HSE06 predicts that F(i)-Ti(Zr) in monoclinic zirconium(IV) oxide [P21/c] (charge -2, spin 1/2, about C1 symmetry, nucleus: O with 3 Zr at 2.13 to 2.20 Å and 1 Ti at 2.30 Å, 2.3 Å from the atom with the most spin) has a smallest-magnitude principal value of the ¹⁷O hyperfine tensor of -0.23 MHz, a ¹⁷O principal hyperfine coupling constant (middle by magnitude) of -0.46 MHz, a ¹⁷O HFC principal value A_ii (greatest in magnitude) of -4.97 MHz and a core-polarisation term of the isotropic ¹⁷O HFCC of 0.42 MHz.